Computed values

HSE06 predicts that the B$_{2}$Ba$_{2}$CdO$_{6}$ (100) surface [C2/m, monoclinic] (d$_{slab}$ = 12.7 Å) has a surface energy per unit area of 0.7 J m-2.